First-principles data

r2SCAN+rVV10 predicts that Rb3OCl [Pnma] has a NN Rb–O separation of 2.57 angstrom and a NN Rb–Cl separation of 3.32 angstrom.
DFT (r2SCAN) gives MoSi2-type AlAu2 a NN Au–Al separation of 2.73 angstrom.
DFT (r2SCAN) gives LaYbS3 [Pnma] a NN Yb–S separation of 2.65 angstrom and a NN La–S separation of 2.89 angstrom.
r2SCAN+rVV10 predicts that UCr2Se6 [C2/m] has a NN Cr–Se separation of 2.46 angstrom and a NN U–Se separation of 2.68 angstrom.